First-principles data

According to PBEsol on HSE06 geometries, S on O's site next to a vacancy of O in monoclinic HfO2 [P21/c] (charge -1, spin 1/2, on the O site with 3 Hf at a mean 2.08 Å and the O site with 3 Hf at a mean 2.08 Å, about C1 symmetry, nucleus: Hf with 7 O at 2.05 to 2.24 Å, 3.38 Å from the atom with the most spin) (remark: this charge is never the stable one) has a ∫(ρ↑ − ρ↓) dV over the atom's Voronoi cell of 0.020 electrons.